First-principles data

Ba4SnTe5 [I4/mmm]
functional: r2SCAN+rVV10
mn* parallel to the (001) plane: 0.16 mₑ

SrBiO2Cl [Cmcm]
functional: r2SCAN meta-GGA
conduction-band effective mass along c: 0.46 mₑ
electron effective mass along a: 0.59 mₑ
me*[010]: 3.3 mₑ

Y6OsI10 [P-1]
functional: r2SCAN+rVV10
conduction-band effective mass at 14° from [10−1]: 5.3 mₑ
conduction-band effective mass at 28° from [101]: 7.5 mₑ
effective electron mass at 5° to the b* axis: 19 mₑ

Ba3In2As4 [Pnnm]
functional: r2SCAN+rVV10
conduction-band effective mass along c: 0.11 mₑ
electron effective mass along a: 0.15 mₑ
me*[010]: 0.19 mₑ

C16H15IN2 [P-1]
functional: r2SCAN+rVV10
electron effective mass at 9° from the b axis: 1.8 mₑ
electron effective mass at 5° from the a axis: 6.7 mₑ

RbYBe2Cl8 [R-3]
functional: r2SCAN+rVV10
mn* parallel to the (001) plane: 2.5 mₑ
conduction-band effective mass along c: 23 mₑ

Cu2PS5 [P1]
functional: r2SCAN+rVV10
effective electron mass m*e (∥ [10−1]): 0.50 mₑ
conduction-band effective mass at 24° from [111]: 2.3 mₑ
electron effective mass at 13° from the b axis: 4.1 mₑ

barysilite-type Pb3Si2O7
functional: r2SCAN meta-GGA
mn* parallel to the (001) plane: 1.7 mₑ
conduction-band effective mass along c: 1.5 mₑ

Cs3CuMn2Cl9 [C2/m]
functional: r2SCAN+U+rVV10
me* (⊥ ab): 0.54 mₑ
me*[010]: 0.70 mₑ
electron effective mass along a: 4.2 mₑ

TlCe(CO3)2 [C2/c]
functional: r2SCAN+U
me* at 11° from the (100) plane normal: 26 mₑ
me*[010]: 34 mₑ

Ba2CeCdS5 [Cmc21]
functional: r2SCAN+rVV10
electron effective mass along a: 15 mₑ

YSe2Cl2 [C2/m]
functional: r2SCAN+rVV10
electron effective mass along a: 0.61 mₑ
me* (⊥ ab): 0.69 mₑ

Cs3Hg2F9 [P-3m1]
functional: r2SCAN meta-GGA
mn* parallel to the (001) plane: 1.5 mₑ
conduction-band effective mass along c: 19 mₑ

Cs3Mo2Br9 [P63/mmc]
functional: r2SCAN+U+rVV10
mn* parallel to the (001) plane: 1.9 mₑ
conduction-band effective mass along c: 37 mₑ

Li4CuTaO6 [C2]
functional: r2SCAN meta-GGA
me*[010]: 9.7 mₑ
electron effective mass at 2° from the a axis: 11 mₑ

InGeF7 [P21]
functional: r2SCAN meta-GGA
effective mass of electrons at an angle of 4° to the normal of the ab plane: 0.43 mₑ
me*[010]: 0.45 mₑ
electron effective mass at 4° from the a axis: 0.47 mₑ

RaTcF6 [R-3m]
functional: r2SCAN meta-GGA
mn* parallel to the (001) plane: 32 mₑ

BaCuScSeS2 [Cmcm]
functional: r2SCAN meta-GGA
electron effective mass along a: 0.43 mₑ
conduction-band effective mass along c: 1.4 mₑ
me*[010]: 1.5 mₑ

Sr2Cu2CoO2S2 [I4/mmm]
functional: r2SCAN meta-GGA
mn* parallel to the (001) plane: 1.9 mₑ
conduction-band effective mass along c: 0.83 mₑ

disodium selenate (Na2SeO4) [Fddd]
functional: r2SCAN meta-GGA
me*[010]: 0.51 mₑ
electron effective mass along a: 0.52 mₑ
conduction-band effective mass along c: 0.61 mₑ

RbCo(SeO4)2 [P-1]
functional: r2SCAN+U
conduction-band effective mass at 10° from [1−10]: 3.0 mₑ
conduction-band effective mass at 10° from [110]: 8.2 mₑ

Cs2IrCl4F2 [C2/m]
functional: r2SCAN+rVV10
electron effective mass at 5° from the a axis: 10 mₑ
me*[010]: 24 mₑ

C6H4Cl2N2NiS [Pmma]
functional: r2SCAN+rVV10
me*[010]: 1.4 mₑ
conduction-band effective mass along c: 15 mₑ
electron effective mass along a: 21 mₑ

Rb2CaHfTe4 [P2/m]
functional: r2SCAN+rVV10
me*[010]: 0.19 mₑ
effective electron mass m*e (∥ [101]): 1.5 mₑ
conduction-band effective mass at 7° from [10−1]: 26 mₑ

Sn2OF5 [C2/m]
functional: r2SCAN meta-GGA
me*[010]: 0.45 mₑ
electron effective mass at 11° from the c axis: 0.51 mₑ
me* at 11° from the (100) plane normal: 0.60 mₑ

SrCaH4 [Pnma]
functional: r2SCAN meta-GGA
me*[010]: 0.58 mₑ
electron effective mass along a: 0.74 mₑ
conduction-band effective mass along c: 0.86 mₑ

KLaZnS3 [Pnma]
functional: r2SCAN meta-GGA
me*[010]: 0.72 mₑ
electron effective mass along a: 2.8 mₑ
conduction-band effective mass along c: 4.8 mₑ

vanadium trifluoride oxide (VOF3) [P21/c]
functional: r2SCAN+rVV10
electron effective mass at 16° from the c axis: 15 mₑ
me*[010]: 25 mₑ
me* at 16° from the (100) plane normal: 37 mₑ

Nb2Se9 [C2/c]
functional: r2SCAN+rVV10
electron effective mass at 10° from the c axis: 0.42 mₑ
me*[010]: 2.2 mₑ
me* at 10° from the (100) plane normal: 2.3 mₑ

CaSc2MoO6 [P1]
functional: r2SCAN+U
electron effective mass at 21° from the c axis: 2.9 mₑ
electron effective mass at 21° from the b axis: 5.6 mₑ

Ba2MgV2Si4O14 [P1]
functional: r2SCAN+U
effective electron mass m*e (∥ [1−10]): 13 mₑ

Tl3(B12H12)Cl [R-3m]
functional: r2SCAN meta-GGA
mn* parallel to the (001) plane: 0.94 mₑ
conduction-band effective mass along c: 0.97 mₑ